Calculated properties

PET-OMat-S (machine-learned potential) run on theta-alumina, under biaxial strain of +1.5% in the (001) plane finished: energy relative to the unstrained cell = 5.415 meV/atom, mean in-plane stress, positive in tension = 5.920 GPa
PBEsol run on Hf2VNi (space group P4/mmm) finished: volume = 16 Å³/atom
SCAN run on LaPd₂Ge₂ (space group I4/mmm), +3% uniaxial strain parallel to [100] finished: density of states within about 0.2 eV of the Fermi level = 0.506 states/eV per atom
PET-OMAD-S (machine-learned potential) run on YVB₄ (space group Pmmm) finished: shear modulus (Hill average) = 146.2 GPa, Young's modulus (Hill average) = 350.1 GPa, Poisson's ratio (Hill average) = 0.197, longitudinal speed of sound in a polycrystal = 8.606 km/s, transverse speed of sound in a polycrystal = 5.286 km/s, elastic Debye temperature = 814.9 K
MACE-MPA-0 (machine-learned potential) run on Ta₂NbVC₃ (space group R3m) finished: elastic constant C11 = 514.0 GPa, elastic constant C12 = 194.5 GPa, elastic constant C13 = 189.7 GPa, elastic constant C33 = 337.1 GPa, elastic constant C44 = -11.68 GPa
PBEsol run on ordered Mg₀.₇₅Zn₀.₂₅O (space group Pm3̄m), +2.4% uniaxial strain parallel to [111] (remark: without LO-TO splitting) finished: highest zone-center phonon = 507 cm-1
r2SCAN run on t-hafnium oxide, -1.6% uniaxial strain parallel to [100] finished: energy relative to the unstrained cell = 2.181 meV/atom, uniaxial stress, positive in tension = -3.957 GPa
PBE+D3(BJ) run on ordered MoReS₂.₅Se₁.₅ (space group Pm) finished: shortest distance from Mo to its first shell of neighbours = 2.388 Å, longest distance from Mo to its first shell of neighbours = 2.577 Å
PBE run on Pb₃ZrTi₂O₉ (space group Pmm2), under biaxial strain of +0.8% in the (001) plane finished: energy relative to the unstrained cell = 0.577 meV/atom, mean in-plane stress, positive in tension = 0.726 GPa
PBEsol run on GeSi2 (space group C2/m), +3% biaxial strain in the (001) plane finished: longest distance from Ge to its first shell of neighbours = 2.513 Å, strain normal to the (001) plane = -1.851 %
PBE run on Hf₃GeO₈ (space group P4/mmm) finished: volume = 11 Å³/atom
PBE run on AgAlMo₂O₈ (space group P2), under biaxial strain of -4.5% in the (001) plane finished: lattice constant a = 4.514 Å, lattice constant b = 5.559 Å, lattice constant c = 5.202 Å, density = 5.787 g/cm³, mean distance to the nearest neighbour = 1.864 Å, shortest distance from Ag to its first shell of neighbours = 2.157 Å
rev-vdW-DF2 run on Zr2SeTe3 (space group P3m1), +1% biaxial strain in the (0001) plane, other dimensions held finished: energy relative to the unstrained cell = 2.100 meV/atom, mean in-plane stress, positive in tension = 1.157 GPa
PET-OMat-S (machine-learned potential) run on YbMg₂Sb₂ (space group P3̄m1), under biaxial strain of -1.5% in the (0001) plane (remark: doubtful: it relaxed to a cell whose proportions differ from the given one's by over 8%) finished: lowest optical phonon at the zone centre (negative if imaginary) = 86.00 cm⁻¹
PET-OMAD-S (machine-learned potential) run on GaAl₂Sb₂As (space group P3m1), under biaxial strain of +1% in the (101̄0) plane finished: lowest optical phonon at the zone centre (negative if imaginary) = 43.01 cm⁻¹
SevenNet-l3i5+D3(BJ) (machine-learned potential) run on 3R-MoS2 (space group R3m), +2.25% shear strain between [0001] and [11-20] finished: lowest optical phonon at the zone centre (negative if imaginary) = 247.9 cm⁻¹